DFT results

At the DFT (r2SCAN) level, hexagonal BaPdS (P6_3/mmc, no. 194) shows an E_f of -1.4 eV atom⁻¹. According to DFT (r2SCAN), the (101) face of orthorhombic sodium tantalum oxide (Pnma, no. 62) has a γ_surf of 1.1 J/m². According to hybrid DFT (HSE06), Ag3Al5S9 (P1) has a calculated band-gap energy of 2.9 eV. According to r²SCAN+rVV10, trigonal Li2SrCdAs2 (P-3m1, no. 164) has an atomic volume of 20 Å³/atom.